HfSi2N4 (P21/m)
functional: PET-MAD-S 1.6+D3(BJ) (machine-learned potential)
energy of formation: -1.39 eV/atom

PbSi4C5 (R3m)
functional: DFT-PBEsol
energy of formation: 0.24 eV/atom

Pd4Ag5Sn3 (P3m1, No. 156)
functional: DFT-PBE
remark: doubtful: it includes the strain energy of another functional's geometry
energy of formation: -0.18 eV/atom

Janus SnSSe (P3m1, No. 156), atomically thin sheet, 1 monolayer
functional: PBE+D3(BJ)
energy of formation: -0.37 eV/atom

Sr3ZrSn2O9 (Cmmm)
functional: DFT (r2SCAN)
remark: doubtful: it includes the strain energy of another functional's geometry
energy of formation: -2.89 eV/atom

ordered Zr0.5Ti0.5O2 (I-4m2, No. 119)
functional: DFT-PBEsol
remark: doubtful: it includes the strain energy of another functional's geometry
energy of formation: -3.29 eV/atom
experiment: ZrTiO4 (Pbcn): formation enthalpy = -2024.1 kJ/mol, or -3.4964 eV/atom (298 K)

2H-WS2, atomically thin sheet, 1 monolayer
functional: rev-vdW-DF2
energy of formation: -0.90 eV/atom

BiSbSeTe2 (P2/m, No. 10), atomically thin sheet, 1 monolayer
functional: PBE+D3(BJ)
energy of formation: -0.16 eV/atom

ordered Ge0.5Si0.5O2 (P21, No. 4)
functional: DFT (LDA)
remark: doubtful: it includes the strain energy of another functional's geometry
energy of formation: -2.41 eV/atom

TeSe (P4/mmm, No. 123)
functional: optB88-vdW
energy of formation: 0.10 eV/atom

Ta2WMo2 (I4mm, No. 107)
functional: PET-OMAD-S (machine-learned potential)
energy of formation: -0.16 eV/atom

SnSiO4 (Cmmm)
functional: MACE-MPA-0+D3(BJ) (machine-learned potential)
energy of formation: -2.29 eV/atom

rock-salt InN (Fm-3m)
functional: DFT (LDA)
remark: doubtful: it includes the strain energy of another functional's geometry
energy of formation: 0.00 eV/atom
experiment: InN (P63mc): formation enthalpy = -4.8 kcal/mol (298 K)

TaWMo2S5Se3 (Pm, No. 6)
functional: r2SCAN+rVV10
remark: doubtful: it includes the strain energy of another functional's geometry
energy of formation: -0.94 eV/atom

Sr2SnRuO6 (I4/m, No. 87)
functional: SevenNet-0 (machine-learned potential)
remark: not the ground state
energy of formation: -1.98 eV/atom

AuBi2 (Fm-3m, No. 225)
functional: MACE-MPA-0 (machine-learned potential)
energy of formation: -0.03 eV/atom

ordered Sc3Mg0.5Cd0.5C (Fm-3m, No. 225)
functional: vdW-DF-cx
energy of formation: -0.46 eV/atom

ordered AlP0.375As0.25Sb0.375 (Pm, No. 6)
functional: DFT (r2SCAN)
energy of formation: -0.47 eV/atom

SnGeSb4Te4S4 (Cm)
functional: DFT (LDA)
energy of formation: -0.19 eV/atom

HfZr2S2Se2Te2 (C2, No. 5)
functional: r2SCAN+D3(BJ)
energy of formation: -1.48 eV/atom

Mg2CdHg3Te6 (C2, No. 5)
functional: DFT-PBEsol
energy of formation: -0.40 eV/atom

LaAg2 (Fd-3m, No. 227)
functional: DFT-PBEsol
energy of formation: -0.18 eV/atom

SnGe2N4 (Imma)
functional: DFT (LDA)
energy of formation: -0.22 eV/atom

tarbuttite (HZn2PO5)
functional: DFT-PBEsol
energy of formation: -1.80 eV/atom